DFT results

Q: What does TM give for the neutral Ta vacancy (V_Ta) in Be₁₇Ta₂ in R3̄m, rhombohedral (38-atom simulation cell)?
A: The DOS near EF (about ±0.4 eV) is 0.180 states/eV per atom.

Q: What does PBEsol give for the (110) Mg₂NiAg surface in Fm3̄m, cubic (6.7 Å thick)?
A: The DOS near EF (about ±0.2 eV) is 0.503 states/eV per atom.